Tm₂MgSe₄ [No. 227]
functional: r2SCAN+rVV10
remark: 4f levels left out
calculated band gap: 1.84 eV